{"compound": "Pb4Mg3S7", "space_group": "R-3m", "system": "uniaxially strained by +0.75% along [0001]", "method": "r²SCAN", "ΔE vs. the undeformed cell [meV/atom]": 0.361, "uniaxial stress (tension positive) [GPa]": 0.667}
{"compound": "wurtzite InAs", "system": "uniaxially strained by -1% along [11-20]", "method": "r²SCAN", "ΔE vs. the undeformed cell [meV/atom]": 0.704, "uniaxial stress (tension positive) [GPa]": -0.797}
{"compound": "BaSiP2O8", "space_group": "C2/m", "system": "uniaxially strained by -2% along [010]", "method": "r²SCAN", "ΔE vs. the undeformed cell [meV/atom]": 4.116, "uniaxial stress (tension positive) [GPa]": -5.264}
{"compound": "4H-Ge", "system": "biaxially strained by +1.2% in the (11-20) plane", "method": "Tersoff (force field)", "ΔE vs. the undeformed cell [meV/atom]": 3.485, "average of the two in-plane principal stresses (tension taken as positive) [GPa]": 2.011}
{"compound": "chalcopyrite InCuSe2", "system": "under uniaxial strain of +1.6% in the [110] direction, other dimensions fixed", "method": "PET-MAD-S 1.6 (machine-learned potential)", "ΔE vs. the undeformed cell [meV/atom]": 1.804, "uniaxial stress (tension positive) [GPa]": 1.441}
{"compound": "InAgAuPd", "space_group": "I-4m2", "system": "under biaxial strain of -3.6% in the (100) plane, other dimensions fixed", "method": "SevenNet-0 (machine-learned potential)", "ΔE vs. the undeformed cell [meV/atom]": 40.53, "average of the two in-plane principal stresses (tension taken as positive) [GPa]": -11.15}
{"compound": "SnCuNi2", "space_group": "I4/mmm", "system": "biaxially strained by +2% in the (001) plane", "method": "PET-MAD-S 1.6 (machine-learned potential)", "ΔE vs. the undeformed cell [meV/atom]": 2.400, "average of the two in-plane principal stresses (tension taken as positive) [GPa]": 1.234}
{"compound": "half-Heusler ZnLiP", "system": "under biaxial strain of -3% in the (111) plane, other dimensions fixed", "method": "PBEsol+D3", "ΔE vs. the undeformed cell [meV/atom]": 16.62, "average of the two in-plane principal stresses (tension taken as positive) [GPa]": -6.337}